DFT results

formula  symmetry  system  theory  magnetic moment [μB per atom]  observed
Cu3Au-type Mn₃Ge  -  +2% (001) biaxial strain  LDA  1.19  unstrained Mn3Ge (D0_22, I4/mmm): saturation moment per atom = 0.23 μB (298 K, composition Mn3.4Ge)
Mn₃Rh  #221  +2.25% (001) biaxial strain  optB88-vdW  0.33  -
FeNiP  #129  -  r2SCAN+SOC  0.39  -
TiV₂Co₆Sn₃  #71  at 8 GPa  PBEsol  0.63  -
Co₄AgRuAl₄  #10  -  PBEsol  0.51  -
Na₂IrNi  #160  -  optB88-vdW  0.23  -
NbCo₂Cu  #123  fixed NbRh₂Cu cell  OFR2  0.00  -
TiMnSn2O8  Immm  -  r²SCAN  0.25  -
MnGaGe  #129  -2.4% (100) biaxial strain  HISS  1.28  unstrained MnGaGe (Cu2Sb type, P4/nmm): saturation moment per atom = 0.553 μB
MnPt2Ga  Fm-3m  -  OFR2  1.04  -
Sc₃CoIn₂  #123  -2.4% (110) biaxial strain  HSE06  0.11  -
Fr2MoAgCl6  Fm-3m  -  HSE06  0.30  -
VSnO₄  #109  -  vdW-DF-cx  0.17  -
GdYIr3Ga  R3m  at 12 GPa  HSE06  1.18  -
Co₂CuAl  #139  -  LAK  0.80  -
BaLaCoO₄  #107  -  r²SCAN  0.42  -